DFT results

formula & space group & method & lowest q = 0 optical phonon frequency ν_opt (minus sign if imaginary) [cm⁻¹] \\
\hline
BaSrZr2O6 & R3m, rhombohedral & GGA-PBEsol & -142.4 \\